Computed values

single free layer of graphene, one impact of a neutral 25 eV F atom, incident along the normal, aimed at a point 0.1 Å from the highest C atom, on a line that passes 0.10 Å from C at the top and 1.36 Å from C at the top, slab at 0 K, at the moment of the greatest force on the projectile; RPBE on r²SCAN geometries (remark: not checked against measurements; one trajectory, not a mean); potential energy relative to the slab at rest and the projectile at infinity: 14.76 eV